Calculated properties

| crystal | symmetry | system | theory | remark | result | experimental value |
|---|---|---|---|---|---|---|
| ordered Hg0.8Zn0.2S | I-4m2, no. 119 | - | SevenNet-0 (machine-learned potential) | without LO-TO splitting | top zone-centre optical mode 265 cm^-1 | - |
| NbWO5 | Amm2, no. 38 | constrained to the RuWO5 lattice | HSE06 | - | DOS near EF (about ±0.2 eV) 0.265 states/eV per atom | - |
| Ag3PO4 | P-3m1 | - | PBEsol | - | lowest zone-center optical phonon frequency (negative if imaginary) 34.53 cm^-1 | - |
| LaAuCdSb2 | P3m1, no. 156 | - | AM05 | - | atomic volume 29.3 A^3/atom | - |
| Al2GeS | I-42d, no. 122 | - | PBEsol | - | c13 50.10 GPa; c33 100.2 GPa; c44 42.64 GPa; Poisson's ratio (Voigt–Reuss–Hill average) 0.287; polycrystalline longitudinal sound velocity 6.026 km s⁻¹; shear sound speed (polycrystalline) 3.291 km s⁻¹ | - |
| BaCaSn | P4/nmm, no. 129 | - | PET-OMat-S (machine-learned potential) | - | atomic volume 39.4 A^3/atom | - |
| Cs2CdCl2Br2 | I4/mmm, no. 139 | - | r2SCAN+D3(BJ) | - | atomic volume 35.2 A^3/atom | - |
| BP (boron phosphide) | P6_3/mmc, no. 194 | - | TM | - | DOS near EF (about ±0.2 eV) 0.251 states/eV per atom; average band velocity magnitude at EF 10.60 10⁵ m/s; ΔE relative to the ZB phase 1099 meV per atom | - |
| Ba2AlAsO6 | Fm-3m | - | PBEsol | doubtful | static εr 25.1 | - |
| HfNbTi2C4 | Pmm2, no. 25 | - | PBEsol | - | Debye temperature from elastic wave velocities 739.8 K | - |
| ordered In0.8Ga0.2As0.8Sb0.2 | I-4m2, no. 119 | ε_biax = +0.75% in the (001) plane | PBE0 | - | calculated smallest direct gap 0.601 eV | - |
| ordered BaRhSi2.5Ge0.5 | Amm2, no. 38 | - | HSE06 | - | calculated energy band gap 0.00 eV | - |
| ZrZnSn2 | P4/mmm, no. 123 | constrained to the ZrZnAl2 lattice | HSE06 | - | lowest zone-center optical phonon frequency (negative if imaginary) 124.4 cm^-1 | - |
| HfTa2Nb2 | P-1, no. 2 | - | PET-OMAD-S (machine-learned potential) | - | frequency of the highest optical mode at Γ in the computed cell 176.2 cm^-1 | - |
| ordered Ga0.2Al0.8N | I4/m, no. 87 | 4 GPa | PBEsol | - | atomic volume 8.4 A^3/atom | - |
| MoRh2 | Immm, no. 71 | - | MS-PBEl | - | ΔHf -0.18 eV per atom | - |
| LaTaGe | P4/nmm | - | PET-OMat-S (machine-learned potential) | - | atomic volume 23.7 A^3/atom | - |
| LiIrS2 | P6_3/mmc, no. 194 | - | LDA | - | calculated smallest direct gap 0.756 eV | - |
| Mg4PdAl | I422 | - | BEEF-vdW | - | DOS near EF (about ±0.2 eV) 0.328 states/eV per atom | - |
| TaWMoAs3 | R3 | - | vdW-DF-cx | doubtful: it includes the strain energy of another functional's geometry | ΔHf -0.21 eV per atom | - |
| CdAlBiS | R3m, no. 160 | - | PET-OMAD-S (machine-learned potential) | - | ΔHf -0.29 eV per atom | - |
| Sc2GeSb2Te7 | P-3m1, no. 164 | - | LDA | - | polycrystalline shear modulus in the Voigt-Reuss-Hill approximation 21.09 GPa; Young's modulus (Voigt–Reuss–Hill average) 52.96 GPa; c11 79.50 GPa; c12 21.54 GPa; c13 19.98 GPa | - |
| PbZn3Se2STe | Cm | - | r2SCAN | - | lowest zone-center optical phonon frequency (negative if imaginary) 54.62 cm^-1 | - |
| SnPbGe4 | Imm2, no. 44 | - | r2SCAN | - | lowest zone-center optical phonon frequency (negative if imaginary) 34.66 cm^-1 | - |
| LiBaSrCuO4 | Pmmm | - | SevenNet-l3i5 (machine-learned potential) | - | ΔHf -1.87 eV per atom | - |
| Zn2GeO4 (zinc germanate) | I-42m, no. 121 | constrained to the Zn2SiO4 lattice | HSE06 | - | calculated energy band gap 4.12 eV | unstrained Zn2GeO4 (R-3): band gap 4.9 eV (300 K) |
| Ta2Nb2CN | P3m1, no. 156 | ε_biax = -2% in the (0001) plane | HSE06 | - | DOS near EF (about ±0.2 eV) 0.327 states/eV per atom; strain-induced change in total energy 18.67 meV per atom; mean biaxial stress (tension positive) -11.43 GPa | - |
| ScPtPd2 | P4/mmm, no. 123 | 10 GPa | r2SCAN | without LO-TO splitting | top zone-centre optical mode 240 cm^-1 | - |
| Be2SiCN4 | I2_12_12_1, no. 24 | - | DD-RSH-CAM | - | calculated energy band gap 5.99 eV | - |
| InAlWO6 | P-31c, no. 163 | ε_biax = +1% in the (0001) plane | SCAN+rVV10 | - | atomic volume 11.0 A^3/atom | - |
| PtSnSeS2 | C2/m, no. 12 | ε_biax = -0.75% in the (010) plane | r2SCAN+rVV10 | - | maximum distance from S to its first-shell neighbors 2.438 Å; out-of-plane strain ε⊥ for the (010) orientation 0.180 % | - |
| RbMgAsBr5Cl | P1, no. 1 | - | HSE06 | - | mass density 3.289 g cm⁻³; ⟨dNN⟩ 2.662 Å; lattice parameter a 6.811 Å; lattice parameter b 6.815 Å; unit cell dimension c 7.718 Å; mean bond length at the Cl site for 2-fold coordination 2.519 Å | - |